At the MN15-L level, ordered Cd0.75Mg0.25S0.5Te0.5 (Pmm2) (+1.6% biaxial strain parallel to (100)) shows a mean electron mass of 0.15 m_e.

According to TM, Ti8C2N3 (C2/m) (+0.75% biaxial strain in the (001) plane) has a density of states within about 0.4 eV of the Fermi level of 0.523 states/eV per atom.

At the PET-OMat-S (machine-learned potential) level, Cr2Si2Y (I4/mmm) shows a volume of 16 Å³/atom.

At the LDA (VWN) level, As2Cu6La (P4/mmm) shows a density of states within about 0.2 eV of the Fermi level of 0.373 states/eV per atom.

At the GGA-PBEsol level, AuPd3 (Cmmm) (external pressure of 3 GPa) shows a density of states within about 0.2 eV of the Fermi level of 1.468 states/eV per atom and a mean Fermi velocity of 2.807 10⁵ m/s.

At the GAM level, Cu2Ni5Ti (I4/mmm) (+0.8% biaxial strain parallel to (001)) (remark: doubtful: the average over energy may be far from the value at the Fermi level itself, and can even change the other way) shows a density of states within about 0.2 eV of the Fermi level of 0.620 states/eV per atom.

According to HSE, Au3BiCuIn (P3m1) (remark: doubtful: it includes the strain energy of another functional's geometry) has an energy of formation of 0.0 eV/atom.

At the PBEsol+D3 level, Cs3FH2 (I4/mmm) shows a lowest optical phonon at the zone centre (negative if imaginary) of 28.97 cm⁻¹.

According to PET-OMat-S (machine-learned potential), FeHf3Ni2 (P4/mmm) has an energy of formation of -0.4 eV/atom.

According to PBEsol+D3, InGa7Se7S (P3m1) (at 6 GPa) has a calculated band gap of 0.7 eV.

At the HSE level, ordered Cd0.8Hg0.2S0.8Te0.2 (Cm) (-0.8% biaxial strain parallel to (001)) shows a calculated band gap of 1.0 eV.

According to r²SCAN, CoPdTi4 (P4/mmm) has a calculated band gap of 0.0 eV.

According to HSE, Rb2K2AuBr2Cl (P2/m) (+3.6% biaxial strain in the (001) plane) has a calculated band gap of 3.8 eV.

According to SevenNet-0+D3(BJ) (machine-learned potential), GeSe2 (P21/c) (remark: doubtful: it relaxed to a cell whose proportions differ from the given one's by over 8%) has a volume of 27 Å³/atom.

At the HSE06+D3(BJ) level, C16H8N2 (P-1) (external pressure of 3 GPa) shows a calculated smallest direct gap of 1.891 eV.

At the optB86b-vdW level, Mg5P4Sr (P-3m1) (remark: doubtful: it includes the strain energy of another functional's geometry) shows an energy of formation of -0.9 eV/atom.

According to HSEsol, AlN2Ti3 (P63/mmc) has a volume of 11 Å³/atom.

At the GGA-PBEsol level, Fe2Gd2O3Se2 (I4/mmm) (remark: doubtful) shows a density of states within about 0.2 eV of the Fermi level of 0.558 states/eV per atom.

At the r²SCAN level, Cl6CuNiRb2 (P-3m1) (+2% biaxial strain parallel to (0001)) (remark: doubtful: the average over energy may be far from the value at the Fermi level itself, and can even change the other way) shows a density of states within about 0.2 eV of the Fermi level of 0.492 states/eV per atom.

According to r²SCAN, ordered Ge0.75Si0.25C (Pm) has a density of states within about 0.2 eV of the Fermi level of 0.201 states/eV per atom.

According to evGW@r2SCAN, Cs2S4SrZn2 (C2/m) has a calculated smallest direct gap of 4.575 eV.

According to PET-MAD-S 1.6 (machine-learned potential), Pb2GeSi (R3m) has a bulk modulus of 45 GPa.

According to GGA-PBEsol, LiCrS2 (P-3m1) (remark: not the ground state) has an energy of formation of -1.0 eV/atom.

According to GGA-PBEsol, CNNbSc (P-6m2) has a density of states within about 0.2 eV of the Fermi level of 0.368 states/eV per atom.